[DFT-PBE] Ga1 O7 Sc1 Si2 (C2): lowest optical phonon at the zone centre (negative if imaginary) = 144.9 cm⁻¹